## Ta2Ru intermetallic (P-3m1)
mBEEF results
DOS near E_F (about ±0.4 eV): 0.455 states/eV per atom

## (100)-oriented Hg2AgBSe4 surface (I-4), 11.5 Å thick film
HSE06 results
calculated bandgap energy: 1.17 eV